Relaxed structures from a DFT study of the reaction SbCl3(g) → SbCl2* + Cl* (dissociative adsorption; SbCl2 goes to the Ge rest atom and Cl to the Ge adatom) at an adatom and the nearest rest atom (bare Ge and bare Ge) on clean Ge(111)-2×2 with adatoms

They can include metastable forms and reference structures, such as a clean host or a free molecule. Learned potentials proposed many of the starting structures, and made any amorphous part.

A slab (Cl3Ge99H12Sb), relaxed in r2SCAN+rVV10 with the first 36 atoms held:
115
Lattice="13.8573 0 0 6.9286 12.0007 0 0 0 32.5" pbc="T T F"
H 0 0 6
H 6.929 0 6
H 3.464 2 6
H 10.393 2 6
H 6.929 4 6
H 13.857 4 6
H 3.464 6 6
H 10.393 6 6
H 6.929 8.001 6
H 13.857 8.001 6
H 10.393 10.001 6
H 17.322 10.001 6
Ge 0 0 7.54
Ge 6.929 0 7.54
Ge 3.464 2 7.54
Ge 10.393 2 7.54
Ge 6.929 4 7.54
Ge 13.857 4 7.54
Ge 3.464 6 7.54
Ge 10.393 6 7.54
Ge 6.929 8.001 7.54
Ge 13.857 8.001 7.54
Ge 10.393 10.001 7.54
Ge 17.322 10.001 7.54
Ge 2.309 0 8.357
Ge 9.238 0 8.357
Ge 5.774 2 8.357
Ge 12.703 2 8.357
Ge 2.309 4 8.357
Ge 9.238 4 8.357
Ge 5.774 6 8.357
Ge 12.703 6 8.357
Ge 9.238 8.001 8.357
Ge 16.167 8.001 8.357
Ge 5.774 10.001 8.357
Ge 12.703 10.001 8.357
Ge 2.303 0.008 10.808
Ge 5.774 1.999 10.76
Ge 12.708 1.999 10.805
Ge 9.234 4.009 10.807
Ge 16.161 3.993 10.808
Ge 5.783 6.001 10.807
Ge 12.703 6 10.76
Ge 9.236 7.995 10.806
Ge 16.164 8.005 10.805
Ge 5.775 10 10.762
Ge 12.712 9.999 10.808
Ge 16.164 11.993 10.808
Ge 4.63 0.017 11.594
Ge 8.061 2 11.595
Ge 4.631 3.98 11.594
Ge 11.56 4.019 11.598
Ge 14.989 6 11.6
Ge 4.63 8.019 11.597
Ge 11.56 7.979 11.599
Ge 8.062 9.999 11.601
Ge 18.489 11.979 11.599
Ge 15.008 2 11.663
Ge 8.086 6.003 11.663
Ge 15.015 9.997 11.663
Ge 4.657 0.069 14.045
Ge 8.001 2.001 14.044
Ge 4.659 3.929 14.043
Ge 11.59 4.072 14.05
Ge 18.516 8.074 14.049
Ge 15 2.001 14.135
Ge 8.087 6.007 14.135
Ge 14.924 6.001 14.051
Ge 11.59 7.924 14.054
Ge 7.997 10 14.053
Ge 15.017 9.992 14.135
Ge 18.519 11.924 14.052
Ge 10.395 1.996 14.482
Ge 3.463 5.999 14.481
Ge 10.391 9.995 14.489
Ge 0.004 0.008 15.009
Ge 3.446 1.999 14.975
Ge 6.936 4.012 14.981
Ge 13.86 3.993 15.009
Ge 10.385 5.996 15.006
Ge 6.93 7.992 15.005
Ge 13.862 8.008 15.01
Ge 17.313 9.999 15.009
Ge 13.866 11.985 14.974
Ge 10.406 2.018 16.873
Ge 17.305 6.031 16.871
Ge 10.383 10.007 16.887
Ge 6.871 0.112 17.462
Ge 3.582 2.014 17.463
Ge 6.876 3.928 17.477
Ge 13.77 4.151 17.515
Ge 10.563 6.009 17.51
Ge 13.774 7.861 17.517
Ge 6.841 8.154 17.505
Ge 17.489 10.007 17.513
Ge 20.693 11.866 17.515
Ge 9.301 0.101 18.032
Ge 12.596 2.008 18.049
Ge 9.308 3.916 18.05
Ge 16.216 4.109 18.033
Ge 5.651 6.022 18.041
Ge 9.282 8.085 18.038
Ge 12.592 9.999 18.044
Ge 9.282 11.914 18.048
Ge 16.218 7.92 18.055
Ge 5.782 2.021 18.552
Ge 12.701 6.007 18.771
Ge 5.775 10.004 18.767
Ge 10.374 1.993 19.48
Ge 3.464 5.983 19.479
Ge 10.38 9.988 19.488
Sb 5.091 0.838 21.197
Cl 7.386 1.155 21.729
Cl 4.228 2.99 21.724
Cl 11.482 11.916 23.36

A slab (Cl3Ge99H12Sb), relaxed in r2SCAN+rVV10 with the first 36 atoms held:
115
Lattice="13.8573 0 0 6.9286 12.0007 0 0 0 32.5" pbc="T T F"
H 0 0 6
H 6.929 0 6
H 3.464 2 6
H 10.393 2 6
H 6.929 4 6
H 13.857 4 6
H 3.464 6 6
H 10.393 6 6
H 6.929 8.001 6
H 13.857 8.001 6
H 10.393 10.001 6
H 17.322 10.001 6
Ge 0 0 7.54
Ge 6.929 0 7.54
Ge 3.464 2 7.54
Ge 10.393 2 7.54
Ge 6.929 4 7.54
Ge 13.857 4 7.54
Ge 3.464 6 7.54
Ge 10.393 6 7.54
Ge 6.929 8.001 7.54
Ge 13.857 8.001 7.54
Ge 10.393 10.001 7.54
Ge 17.322 10.001 7.54
Ge 2.309 0 8.357
Ge 9.238 0 8.357
Ge 5.774 2 8.357
Ge 12.703 2 8.357
Ge 2.309 4 8.357
Ge 9.238 4 8.357
Ge 5.774 6 8.357
Ge 12.703 6 8.357
Ge 9.238 8.001 8.357
Ge 16.167 8.001 8.357
Ge 5.774 10.001 8.357
Ge 12.703 10.001 8.357
Ge 2.298 0.007 10.804
Ge 5.773 2.001 10.759
Ge 12.71 2 10.809
Ge 2.304 3.993 10.809
Ge 9.237 4.014 10.804
Ge 5.783 6.001 10.809
Ge 12.703 6.001 10.761
Ge 9.234 7.994 10.809
Ge 16.165 8.004 10.805
Ge 5.773 10 10.761
Ge 12.71 9.999 10.807
Ge 16.164 11.993 10.807
Ge 4.623 0.018 11.583
Ge 8.065 2.005 11.582
Ge 4.631 3.98 11.596
Ge 11.561 4.02 11.6
Ge 14.989 5.999 11.6
Ge 4.632 8.019 11.6
Ge 11.559 7.979 11.6
Ge 8.059 9.999 11.6
Ge 18.489 11.98 11.6
Ge 1.154 2 11.671
Ge 8.084 6.001 11.671
Ge 15.015 9.995 11.661
Ge 4.643 0.071 14.028
Ge 8.009 2.014 14.027
Ge 4.66 3.928 14.047
Ge 15.008 2.001 14.148
Ge 11.591 4.075 14.052
Ge 8.084 6.004 14.148
Ge 14.926 6.002 14.052
Ge 11.591 7.925 14.052
Ge 18.518 8.075 14.052
Ge 7.997 10.001 14.051
Ge 15.019 9.988 14.131
Ge 18.52 11.926 14.052
Ge 10.399 1.999 14.488
Ge 3.464 6 14.484
Ge 10.39 9.994 14.489
Ge 13.86 11.996 14.918
Ge 0.004 0.006 15.011
Ge 3.457 1.999 14.999
Ge 6.933 4.006 14.998
Ge 13.86 3.994 15.01
Ge 10.385 5.999 15.01
Ge 6.932 7.994 15.01
Ge 13.861 8.006 15.012
Ge 17.314 10 15.012
Ge 10.374 2.015 16.877
Ge 17.312 6.019 16.873
Ge 10.393 10.026 16.878
Ge 6.841 0.152 17.38
Ge 3.613 2.011 17.503
Ge 6.846 3.878 17.501
Ge 13.769 4.148 17.516
Ge 10.564 6.005 17.516
Ge 13.773 7.865 17.516
Ge 6.845 8.151 17.517
Ge 17.482 10.006 17.516
Ge 20.697 11.856 17.517
Ge 9.269 0.088 18.024
Ge 12.588 1.997 18.033
Ge 16.219 4.105 18.037
Ge 5.658 6.008 18.038
Ge 16.214 7.92 18.048
Ge 9.3 8.1 18.031
Ge 12.612 10.019 18.026
Ge 9.281 3.919 18.05
Ge 9.288 11.923 18.051
Ge 5.786 1.981 18.689
Ge 12.705 6.007 18.777
Ge 19.624 10.002 18.777
Ge 10.358 1.993 19.482
Ge 17.314 6.013 19.474
Ge 10.416 10.027 19.484
Sb 14.059 11.645 20.791
Cl 15.239 9.594 21.178
Cl 8.396 0.992 22.288
Cl 12.259 11.234 22.291

A slab (Cl3Ge99H12Sb), relaxed in r2SCAN+rVV10 with the first 36 atoms held:
115
Lattice="13.8573 0 0 6.9286 12.0007 0 0 0 32.5" pbc="T T F"
H 0 0 6
H 6.929 0 6
H 3.464 2 6
H 10.393 2 6
H 6.929 4 6
H 13.857 4 6
H 3.464 6 6
H 10.393 6 6
H 6.929 8.001 6
H 13.857 8.001 6
H 10.393 10.001 6
H 17.322 10.001 6
Ge 0 0 7.54
Ge 6.929 0 7.54
Ge 3.464 2 7.54
Ge 10.393 2 7.54
Ge 6.929 4 7.54
Ge 13.857 4 7.54
Ge 3.464 6 7.54
Ge 10.393 6 7.54
Ge 6.929 8.001 7.54
Ge 13.857 8.001 7.54
Ge 10.393 10.001 7.54
Ge 17.322 10.001 7.54
Ge 2.309 0 8.357
Ge 9.238 0 8.357
Ge 5.774 2 8.357
Ge 12.703 2 8.357
Ge 2.309 4 8.357
Ge 9.238 4 8.357
Ge 5.774 6 8.357
Ge 12.703 6 8.357
Ge 9.238 8.001 8.357
Ge 16.167 8.001 8.357
Ge 5.774 10.001 8.357
Ge 12.703 10.001 8.357
Ge 2.304 0.008 10.808
Ge 5.773 1.999 10.759
Ge 12.71 2.001 10.809
Ge 9.235 4.009 10.807
Ge 16.156 3.994 10.805
Ge 5.782 6.003 10.807
Ge 12.702 6.001 10.761
Ge 9.236 7.997 10.806
Ge 16.163 8.008 10.809
Ge 5.775 10.001 10.761
Ge 12.711 10 10.809
Ge 16.166 11.989 10.805
Ge 4.63 0.019 11.597
Ge 8.064 1.994 11.583
Ge 4.624 3.98 11.583
Ge 11.56 4.02 11.6
Ge 14.988 6.001 11.599
Ge 4.63 8.021 11.6
Ge 11.56 7.98 11.6
Ge 8.06 10.001 11.6
Ge 18.489 11.98 11.599
Ge 1.154 2 11.671
Ge 8.086 6.005 11.662
Ge 15.013 9.999 11.671
Ge 4.659 0.073 14.048
Ge 8.007 1.989 14.028
Ge 4.646 3.929 14.028
Ge 15.009 2.002 14.149
Ge 11.59 4.076 14.052
Ge 8.09 6.015 14.132
Ge 14.926 6.004 14.051
Ge 11.59 7.927 14.051
Ge 4.662 8.076 14.052
Ge 7.998 10.002 14.052
Ge 15.013 10.001 14.148
Ge 18.52 11.928 14.051
Ge 10.398 2 14.489
Ge 17.32 6.003 14.489
Ge 10.393 9.998 14.484
Ge 6.932 4.006 14.925
Ge 0.004 0.007 15.011
Ge 3.458 2.001 14.999
Ge 13.861 3.996 15.009
Ge 10.386 6.001 15.011
Ge 6.932 7.996 15.01
Ge 13.861 8.008 15.01
Ge 17.314 10.002 15.01
Ge 13.861 11.996 14.999
Ge 10.375 2.014 16.878
Ge 17.319 6.006 16.878
Ge 10.384 10.016 16.872
Ge 6.837 3.857 17.39
Ge 6.849 0.134 17.503
Ge 3.613 2.007 17.503
Ge 13.772 4.157 17.516
Ge 10.553 6.013 17.515
Ge 13.769 7.862 17.515
Ge 6.848 8.147 17.515
Ge 17.493 10.013 17.515
Ge 20.696 11.863 17.516
Ge 9.285 0.098 18.045
Ge 12.587 2.013 18.03
Ge 9.267 3.928 18.031
Ge 2.363 4.094 18.045
Ge 5.682 5.993 18.027
Ge 16.224 7.918 18.034
Ge 9.289 8.097 18.037
Ge 12.586 10.004 18.039
Ge 9.288 11.912 18.045
Ge 5.784 2.022 18.696
Ge 12.695 6.006 18.776
Ge 5.777 9.999 18.776
Ge 10.361 2.016 19.482
Ge 3.486 5.984 19.482
Ge 10.385 9.995 19.474
Sb 7.138 4.392 20.813
Cl 8.33 6.444 21.146
Cl 8.417 3.071 22.319
Cl 5.362 4.843 22.327

A slab (Cl3Ge99H12Sb), relaxed in r2SCAN+rVV10 with the first 36 atoms held:
115
Lattice="13.8573 0 0 6.9286 12.0007 0 0 0 32.5" pbc="T T F"
H 0 0 6
H 6.929 0 6
H 3.464 2 6
H 10.393 2 6
H 6.929 4 6
H 13.857 4 6
H 3.464 6 6
H 10.393 6 6
H 6.929 8.001 6
H 13.857 8.001 6
H 10.393 10.001 6
H 17.322 10.001 6
Ge 0 0 7.54
Ge 6.929 0 7.54
Ge 3.464 2 7.54
Ge 10.393 2 7.54
Ge 6.929 4 7.54
Ge 13.857 4 7.54
Ge 3.464 6 7.54
Ge 10.393 6 7.54
Ge 6.929 8.001 7.54
Ge 13.857 8.001 7.54
Ge 10.393 10.001 7.54
Ge 17.322 10.001 7.54
Ge 2.309 0 8.357
Ge 9.238 0 8.357
Ge 5.774 2 8.357
Ge 12.703 2 8.357
Ge 2.309 4 8.357
Ge 9.238 4 8.357
Ge 5.774 6 8.357
Ge 12.703 6 8.357
Ge 9.238 8.001 8.357
Ge 16.167 8.001 8.357
Ge 5.774 10.001 8.357
Ge 12.703 10.001 8.357
Ge 2.302 0.007 10.811
Ge 5.77 1.999 10.756
Ge 12.705 2 10.807
Ge 9.238 4.007 10.806
Ge 16.158 3.993 10.81
Ge 5.782 6.003 10.81
Ge 12.704 6.004 10.757
Ge 9.237 8 10.808
Ge 16.164 8.004 10.81
Ge 5.775 9.997 10.758
Ge 12.712 9.999 10.811
Ge 16.167 11.994 10.806
Ge 4.63 0.018 11.596
Ge 8.052 1.999 11.581
Ge 4.629 3.98 11.591
Ge 11.567 4.03 11.593
Ge 14.988 5.999 11.606
Ge 4.631 8.02 11.604
Ge 11.56 7.979 11.604
Ge 8.059 10.001 11.607
Ge 18.495 11.969 11.595
Ge 15.005 1.999 11.668
Ge 8.089 6.004 11.656
Ge 15.017 9.998 11.663
Ge 8.025 1.998 14.017
Ge 4.658 3.935 14.044
Ge 11.585 4.066 14.032
Ge 18.514 11.934 14.035
Ge 4.661 0.064 14.051
Ge 14.991 2.001 14.144
Ge 8.099 6.02 14.126
Ge 14.919 5.992 14.065
Ge 11.586 7.918 14.061
Ge 18.513 8.084 14.062
Ge 7.992 10.011 14.065
Ge 15.022 9.99 14.136
Ge 10.404 2 14.488
Ge 17.317 6.005 14.487
Ge 10.39 9.992 14.49
Ge 6.951 4.015 14.935
Ge 13.846 0.012 15.029
Ge 3.445 1.998 14.969
Ge 13.845 3.987 15.026
Ge 10.389 5.985 15.02
Ge 6.931 7.993 15.007
Ge 13.86 8.008 15.011
Ge 17.315 10.014 15.024
Ge 13.876 11.992 14.964
Ge 10.388 1.998 16.823
Ge 17.291 6.015 16.885
Ge 10.358 9.995 16.884
Ge 6.949 3.997 17.42
Ge 3.456 2.001 17.469
Ge 13.725 4.122 17.54
Ge 10.547 5.984 17.53
Ge 13.763 7.847 17.518
Ge 6.843 8.158 17.512
Ge 17.481 10.026 17.534
Ge 20.653 11.882 17.542
Ge 13.886 11.998 17.458
Ge 16.212 7.927 18.045
Ge 9.283 8.077 18.049
Ge 9.362 0.161 18.114
Ge 12.494 2.002 18.11
Ge 9.355 3.841 18.1
Ge 16.172 4.125 18.072
Ge 5.643 6.024 18.051
Ge 12.564 9.975 18.058
Ge 9.244 11.873 18.08
Ge 5.785 2.002 18.176
Ge 12.69 6.003 18.782
Ge 19.626 9.994 18.781
Ge 17.304 6.004 19.494
Ge 10.388 9.993 19.5
Ge 10.344 2.004 19.677
Sb 6.01 2.209 20.834
Cl 3.688 1.899 21.234
Cl 13.599 11.965 21.185
Cl 10.122 2.029 21.867

A slab (Cl3Ge99H12Sb), relaxed in r2SCAN+rVV10 with the first 36 atoms held:
115
Lattice="13.8573 0 0 6.9286 12.0007 0 0 0 32.5" pbc="T T F"
H 0 0 6
H 6.929 0 6
H 3.464 2 6
H 10.393 2 6
H 6.929 4 6
H 13.857 4 6
H 3.464 6 6
H 10.393 6 6
H 6.929 8.001 6
H 13.857 8.001 6
H 10.393 10.001 6
H 17.322 10.001 6
Ge 0 0 7.54
Ge 6.929 0 7.54
Ge 3.464 2 7.54
Ge 10.393 2 7.54
Ge 6.929 4 7.54
Ge 13.857 4 7.54
Ge 3.464 6 7.54
Ge 10.393 6 7.54
Ge 6.929 8.001 7.54
Ge 13.857 8.001 7.54
Ge 10.393 10.001 7.54
Ge 17.322 10.001 7.54
Ge 2.309 0 8.357
Ge 9.238 0 8.357
Ge 5.774 2 8.357
Ge 12.703 2 8.357
Ge 2.309 4 8.357
Ge 9.238 4 8.357
Ge 5.774 6 8.357
Ge 12.703 6 8.357
Ge 9.238 8.001 8.357
Ge 16.167 8.001 8.357
Ge 5.774 10.001 8.357
Ge 12.703 10.001 8.357
Ge 2.301 0.008 10.81
Ge 5.77 2 10.756
Ge 12.705 2 10.807
Ge 9.238 4.008 10.806
Ge 16.159 3.993 10.811
Ge 5.782 6.002 10.811
Ge 12.704 6.003 10.757
Ge 9.234 7.998 10.81
Ge 16.165 8.001 10.807
Ge 5.775 9.997 10.757
Ge 12.711 9.998 10.81
Ge 16.167 11.994 10.806
Ge 4.628 0.019 11.594
Ge 8.053 2 11.581
Ge 4.629 3.979 11.597
Ge 11.567 4.03 11.594
Ge 14.987 5.998 11.606
Ge 4.631 8.02 11.605
Ge 11.559 7.979 11.603
Ge 8.058 10.001 11.606
Ge 18.495 11.97 11.594
Ge 15.006 2 11.669
Ge 8.088 6.002 11.662
Ge 15.018 9.995 11.655
Ge 4.658 0.066 14.048
Ge 8.025 2.004 14.017
Ge 11.587 4.067 14.033
Ge 18.514 11.935 14.033
Ge 14.992 2.001 14.145
Ge 4.662 3.936 14.052
Ge 8.095 6.013 14.134
Ge 14.919 5.991 14.065
Ge 11.585 7.916 14.06
Ge 18.514 8.084 14.062
Ge 7.99 10.011 14.065
Ge 15.028 9.98 14.124
Ge 10.405 2 14.487
Ge 17.317 6.006 14.487
Ge 10.389 9.991 14.485
Ge 13.882 11.983 14.932
Ge 13.845 0.013 15.027
Ge 3.446 2.001 14.976
Ge 6.949 4.01 14.963
Ge 13.846 3.988 15.03
Ge 10.388 5.986 15.021
Ge 6.931 7.992 15.009
Ge 13.859 8.008 15.007
Ge 17.317 10.015 15.022
Ge 10.387 2.014 16.822
Ge 17.288 6.026 16.882
Ge 10.365 10.008 16.883
Ge 6.954 0.009 17.414
Ge 3.456 2.009 17.479
Ge 6.954 4.011 17.457
Ge 13.73 4.125 17.544
Ge 10.552 5.986 17.532
Ge 13.766 7.851 17.515
Ge 6.841 8.16 17.514
Ge 17.475 10.029 17.531
Ge 20.648 11.885 17.539
Ge 9.287 8.082 18.037
Ge 9.358 0.17 18.1
Ge 12.495 2.004 18.108
Ge 9.36 3.848 18.113
Ge 16.179 4.139 18.082
Ge 5.635 6.034 18.053
Ge 16.209 7.932 18.051
Ge 12.57 9.983 18.052
Ge 9.239 11.88 18.077
Ge 5.79 2.001 18.173
Ge 12.695 6.008 18.781
Ge 19.62 9.998 18.778
Ge 17.318 6.021 19.501
Ge 10.368 9.995 19.495
Ge 10.348 2.011 19.675
Sb 6.078 1.778 20.819
Cl 6.559 4.067 21.193
Cl 3.747 1.886 21.268
Cl 10.118 1.994 21.865

A slab (Cl3Ge99H12Sb), relaxed in r2SCAN+rVV10 with the first 36 atoms held:
115
Lattice="13.8573 0 0 6.9286 12.0007 0 0 0 32.5" pbc="T T F"
H 0 0 6
H 6.929 0 6
H 3.464 2 6
H 10.393 2 6
H 6.929 4 6
H 13.857 4 6
H 3.464 6 6
H 10.393 6 6
H 6.929 8.001 6
H 13.857 8.001 6
H 10.393 10.001 6
H 17.322 10.001 6
Ge 0 0 7.54
Ge 6.929 0 7.54
Ge 3.464 2 7.54
Ge 10.393 2 7.54
Ge 6.929 4 7.54
Ge 13.857 4 7.54
Ge 3.464 6 7.54
Ge 10.393 6 7.54
Ge 6.929 8.001 7.54
Ge 13.857 8.001 7.54
Ge 10.393 10.001 7.54
Ge 17.322 10.001 7.54
Ge 2.309 0 8.357
Ge 9.238 0 8.357
Ge 5.774 2 8.357
Ge 12.703 2 8.357
Ge 2.309 4 8.357
Ge 9.238 4 8.357
Ge 5.774 6 8.357
Ge 12.703 6 8.357
Ge 9.238 8.001 8.357
Ge 16.167 8.001 8.357
Ge 5.774 10.001 8.357
Ge 12.703 10.001 8.357
Ge 2.301 0.008 10.81
Ge 5.77 2.001 10.756
Ge 12.705 2.001 10.806
Ge 9.239 4.008 10.806
Ge 16.159 3.993 10.811
Ge 5.782 6.002 10.811
Ge 12.705 6.005 10.757
Ge 9.235 7.998 10.81
Ge 16.166 8.002 10.808
Ge 5.776 9.997 10.758
Ge 12.711 9.999 10.81
Ge 16.167 11.995 10.806
Ge 4.629 0.019 11.594
Ge 8.052 2 11.58
Ge 4.63 3.98 11.597
Ge 11.567 4.031 11.592
Ge 14.988 5.999 11.607
Ge 4.631 8.02 11.605
Ge 11.559 7.979 11.604
Ge 8.059 10.001 11.606
Ge 18.495 11.971 11.592
Ge 15.006 2 11.668
Ge 8.087 6.002 11.662
Ge 15.018 9.996 11.657
Ge 4.658 0.064 14.048
Ge 8.024 2.004 14.015
Ge 11.586 4.067 14.031
Ge 18.514 11.935 14.031
Ge 14.992 2.001 14.144
Ge 4.662 3.936 14.051
Ge 8.094 6.012 14.135
Ge 14.918 5.991 14.065
Ge 11.585 7.918 14.062
Ge 18.513 8.083 14.062
Ge 7.989 10.01 14.065
Ge 15.028 9.982 14.126
Ge 10.404 2 14.484
Ge 17.317 6.004 14.489
Ge 10.387 9.992 14.488
Ge 13.882 11.985 14.937
Ge 13.845 0.013 15.027
Ge 3.446 2 14.971
Ge 6.948 4.008 14.964
Ge 13.846 3.988 15.029
Ge 10.388 5.986 15.021
Ge 6.93 7.992 15.008
Ge 13.86 8.008 15.009
Ge 17.318 10.015 15.02
Ge 10.391 2.016 16.818
Ge 17.289 6.035 16.884
Ge 10.37 10.008 16.887
Ge 6.955 0.011 17.421
Ge 3.456 2.012 17.47
Ge 6.954 4.01 17.459
Ge 13.729 4.124 17.543
Ge 10.553 5.985 17.532
Ge 13.769 7.852 17.516
Ge 6.841 8.162 17.512
Ge 17.476 10.03 17.529
Ge 20.65 11.886 17.538
Ge 9.287 8.082 18.035
Ge 9.362 0.171 18.098
Ge 12.495 2.004 18.112
Ge 9.363 3.846 18.111
Ge 16.179 4.14 18.075
Ge 5.639 6.035 18.053
Ge 16.211 7.936 18.056
Ge 12.575 9.984 18.054
Ge 9.241 11.884 18.075
Ge 5.785 2.002 18.179
Ge 12.695 6.009 18.78
Ge 19.62 10 18.778
Ge 17.321 6.013 19.503
Ge 10.372 9.999 19.499
Ge 10.358 2.006 19.671
Sb 6.016 1.795 20.837
Cl 3.688 2.041 21.242
Cl 6.631 4.056 21.187
Cl 10.164 1.973 21.861
